DFT results

## (0001) Zr<sub>8</sub>N<sub>5</sub> surface (#166)
r²SCAN results
specific surface energy: 2.21 J/m2

## Cu<sub>2</sub>CdSnSe<sub>2</sub>S<sub>2</sub> (#5)
r²SCAN results
maximum directional lattice thermal conductivity at 300 K from the Boltzmann transport equation with r2SCAN: 4.58 W/(m K)

## CdIn<sub>4</sub>As<sub>4</sub>Se (#160)
r²SCAN+rVV10 results
volume per atom: 28.2 A^3/atom

## TiW (#227)
r²SCAN results
mass per unit volume: 11.93 g cm⁻³
E<sub>compound</sub> − E<sub>competing</sub> phases: 36 meV per atom
cohesive energy (E<sub>coh</sub>): 6.34 eV/atom
electronic density of states at the Fermi level N(E<sub>F</sub>): 1.38 per eV per atom

## W<sub>3</sub>Sb<sub>2</sub>O<sub>12</sub> (#14)
HSE06 results
E<sub>form</sub>: -1.82 eV/atom

## Cd<sub>3</sub>ZnO<sub>4</sub> (#31)
Boltzmann equation in r²SCAN results
Wigner coherence term as a fraction of the total lattice thermal conductivity at 300 K (r2SCAN, Boltzmann transport): 3.37 %
lattice thermal conductivity anisotropy ratio κ<sub>max</sub>/κ<sub>min</sub> at 300 K (BTE, r2SCAN): 1.46
worst-direction phonon thermal conductivity k<sub>ph</sub> at 300 K (Boltzmann transport, r2SCAN): 5.63 W/(m K)
⟨Γ/ω⟩ (phonon BTE, r2SCAN, 300 K): 1.28 %
orientationally averaged κ<sub>lat</sub> at 300 K from r2SCAN: 6.79 W/(m K)

## BaMn<sub>2</sub>O<sub>4</sub> (#11)
r²SCAN+U results
K<sub>0</sub>: 99 GPa

## α-WB (I41/amd)
r²SCAN results
current spin polarisation (positive for majority spin): 0.00 %
minimum directional plasma frequency: 4.98 eV
largest principal value of the plasma frequency tensor: 6.31 eV
ρ<sub>0λ</sub>: 10.6 10⁻¹⁶ Ω m²
ρ<sub>0λ</sub> along the optimal transport axis: 9.3 10⁻¹⁶ Ω m²
ρλ figure of merit along the least favorable axis: 14.5 10⁻¹⁶ Ω m²

## Y<sub>2</sub>ZrO<sub>5</sub> (#36)
HSE06 results
calculated minimum direct band gap: 6.16 eV

## MgMn<sub>6</sub>Ge<sub>6</sub> (#65)
r²SCAN results
volume per atom: 15.1 A^3/atom

## (21-34) NaInS<sub>2</sub> surface (#166)
r²SCAN+rVV10 results
specific surface energy: 0.63 J/m2

## YZr<sub>4</sub>O<sub>9</sub> (#1)
HSE06 with independent particles, at long wavelengths results
long-wavelength birefringence in the independent-particle approximation with HSE06 bands: 0.471
static refractive index (HSE06, independent-particle approximation): 2.36

## CsCl-type RuAl
revTPSS results
net spin moment: 0.00 μ_B/atom

## V<sub>2</sub>Mn<sub>3</sub>Al (#65)
r²SCAN results
volume per atom: 13.7 A^3/atom

## Ba<sub>2</sub>SnIrO<sub>6</sub> (#225)
r²SCAN, with independent particles results
Im(ñ) of the film at 248 nm: 0.55
thin-film refractive index (n) at λ = 248 nm: 2.52

## BiSb<sub>2</sub>Te<sub>4</sub> (#166)
optB86b-vdW results
mass per unit volume: 6.97 g cm⁻³
E<sub>compound</sub> − E<sub>competing</sub> phases: 57 meV per atom
electronic density of states at the Fermi level N(E<sub>F</sub>): 0.49 per eV per atom